Within DFT (r2SCAN), Al8Ru5 [I4/mmm, tetragonal] is found to have a density of 6.79 g/cm³, an energy above competing phases of 2 meV/atom, a cohesive energy of 5.40 eV/atom and a states at Fermi level of 0.19 per eV per atom. Within DFT (r2SCAN), the (230) surface plane of Ga3ScN4 [Pmn2_1, orthorhombic] is found to have a surface energy of 1.74 J/m².